vdW-DF-cx gives Au substituting for Pd (AuPd) (site 3 of 4) in WPd9Zn2 in P4/mmm (11.1% Au) a density of states within about 0.4 eV of the Fermi level of 0.530 states/eV per atom.
r²SCAN gives a neutral P vacancy in ZrIr5P in P4/mmm (28-atom cell) a density of states within about 0.4 eV of the Fermi level of 0.763 states/eV per atom.
HSE06 predicts that Zn substituting for Ga (ZnGa) in Mg2Ir5GaB2 in P4/mbm (1 in 4) has a density of states within about 0.4 eV of the Fermi level of 0.213 states/eV per atom.
HISS gives Hf2AlN in R-3m a density of states within about 0.4 eV of the Fermi level of 0.278 states/eV per atom.
MGGAC predicts that Ge substituting for As (GeAs) in Ta5As2P3 in P-6m2 (1 in 6) has a density of states within about 0.4 eV of the Fermi level of 0.246 states/eV per atom.
PBEsol gives a neutral B vacancy in AlB2-type HfB2 in P6/mmm (24-atom cell) a density of states within about 0.4 eV of the Fermi level of 0.240 states/eV per atom.
HSE06 gives a neutral Ir-on-Hf antisite (IrHf) in ScHfIrRh in F-43m (32-atom cell) a density of states within about 0.4 eV of the Fermi level of 0.438 states/eV per atom.
r2SCAN+rVV10 predicts that TaNb2Mo2Si10 in Fmmm has a density of states within about 0.4 eV of the Fermi level of 0.262 states/eV per atom.
HSE06 predicts that B substituting for C (BC) in ZrTiCSe in P6_3mc (1 in 8) has a density of states within about 0.4 eV of the Fermi level of 0.201 states/eV per atom.
r2SCAN+SOC predicts that Y2Zn5Si in P2_1/m has a density of states within about 0.4 eV of the Fermi level of 0.327 states/eV per atom.
PBEsol predicts that a neutral O interstitial in Nb10Sn7 in P-31m (34-atom cell) has a density of states within about 0.4 eV of the Fermi level of 0.663 states/eV per atom.
HSE06 gives a neutral Y interstitial (Y_{i}) in Y3ZrO in Pm-3m (40-atom cell) a density of states within about 0.4 eV of the Fermi level of 0.865 states/eV per atom.
r²SCAN gives RuRhNiAl3 in P4mm a density of states within about 0.4 eV of the Fermi level of 0.298 states/eV per atom.
LAK gives I substituting for S (IS) in 1T-tantalum(IV) sulfide in P-3m1 (25% I) a density of states within about 0.4 eV of the Fermi level of 0.503 states/eV per atom.
PBEsol predicts that a neutral Zn-on-Pt antisite (ZnPt) in PtCu3Zn4 in Pmma (32-atom cell) has a density of states within about 0.4 eV of the Fermi level of 0.287 states/eV per atom.
LDA predicts that Se substituting for Te (SeTe) (10-fold site) in Tl5Te3 in I4/mcm (1 in 12) has a density of states within about 0.4 eV of the Fermi level of 0.430 states/eV per atom.